DFT results

Y-doped antipolar orthorhombic Pbca Hf0.5Zr0.5O2 with 12.5% Y on the cation sites and 3.12% charge-compensating O vacancies on the O sites, in-plane lattice fixed to the polar phase's (001) plane at +2% biaxial strain, most stable orientation of this phase, one Hf14Zr14Y4O62 special quasirandom structure
functional: r2SCAN+rVV10
ECN(Y): 6.6
average bond length of Y: 2.294 Å
ECN(Hf): 6.6
average bond length of Hf: 2.136 Å
ECN(Zr): 6.5
average bond length of Zr: 2.152 Å